DFT results

Cu-for-Si substitution at the (112)[1$\bar{1}$0] symmetric tilt grain boundary in MoSi$_{2}$ with the C11b structure, substituted for Si where the boundary is most open, one solute atom per 0.82 nm² of grain boundary / DFT (r2SCAN) (remark: not checked against measurements) / segregation energy relative to a substitutional site in bulk MoSi$_{2}$ (negative = favorable segregation) -0.34 eV